First-principles data

SnCa3H2 (space group Cmcm, no. 63) | HSE | theoretical smallest direct gap: 0.55 eV
LiZr2N3 (space group Cmcm) | HSE | theoretical smallest direct gap: 1.35 eV | theoretical SOC-corrected band gap: 1.34 eV | mass density: 4.67 g cm⁻³ | energy relative to competing phases: 110 meV atom⁻¹
BeLiRbTe2 (space group Cmme, no. 67) | HSE | theoretical smallest direct gap: 3.24 eV
neodymium aluminate perovskite (space group R-3c, no. 167) | HSE (remark: 4f levels left out) | theoretical smallest direct gap: 5.79 eV | theoretical SOC-corrected band gap: 5.71 eV
Sn2Sr3O7 (space group Cmc21, no. 36) | r²SCANh | theoretical smallest direct gap: 4.24 eV | mass density: 6.02 g cm⁻³ | energy relative to competing phases: 0 meV atom⁻¹
SrBaO2 (space group R-3m, no. 166) | HSE | theoretical smallest direct gap: 4.00 eV
In2GeS (space group I-42d, no. 122) | r²SCANh | theoretical smallest direct gap: 0.80 eV | theoretical SOC-corrected band gap: 0.79 eV | mass density: 5.03 g cm⁻³ | energy relative to competing phases: 12 meV atom⁻¹
InCdAgSe3 (space group I-42d, no. 122) | HSE | theoretical smallest direct gap: 1.05 eV
CdGa2S4 (space group I-4) | HSE06+D3 | theoretical smallest direct gap: 3.44 eV | mass density: 4.13 g cm⁻³ | energy relative to competing phases: -29 meV atom⁻¹; vs measured: smallest direct gap = 3.25 eV (thiogallate, 300 K, forbidden transition, optical), density = 4.03 g/cm³ (defect chalcopyrite)
ZrLi11Sb5 (space group Cm, no. 8) | HSE | theoretical smallest direct gap: 1.00 eV | theoretical SOC-corrected band gap: 0.73 eV
GaAl2P3 (space group Cc) | r²SCANh | theoretical smallest direct gap: 2.73 eV | theoretical SOC-corrected band gap: 2.36 eV | mass density: 2.94 g cm⁻³ | energy relative to competing phases: 4 meV atom⁻¹
Ruddlesden–Popper Ti2Sr3O7 (space group I4/mmm, no. 139) | HSE | theoretical smallest direct gap: 3.74 eV